{"formula": "In–Bi pair (neutral atoms, isolated)", "case": "different orbitals for different spins, lowest state found", "xc": "scalar-relativistic r2SCAN", "net number of unpaired electrons at 0.4 Å": 2, "net number of unpaired electrons at 0.6 Å": 4, "net number of unpaired electrons at 0.7 Å": 2, "net number of unpaired electrons at 0.8 Å": 2, "net number of unpaired electrons at 0.9 Å": 2, "net number of unpaired electrons at 1 Å": 0.00}
{"formula": "α-cristobalite SiO2(101) with 4.9 single silanols per nm²", "case": "surface O atom (bonded to Si, and to In of the adsorbate; 0.3 Å below the adsorbate-free surface's top heavy atom) beside the adsorbed product of the step O-InMe2* + O3 → O-InMe(OOOMe)* (earlier: InMe3 binds at O-H and loses Me as CH4), coverage 0.61 per nm²", "xc": "HSE06 ΔSCF on r2SCAN+rVV10 geometries", "remark": "its lab check passed, but had no case like this; the product may have lower forms", "O 1s binding energy (referenced to the vacuum level of the adsorbate-free surface, calibrated to one measured line) [eV]": 536.24, "O 1s relative binding energy (substrate line set to zero) [eV]": -1.71}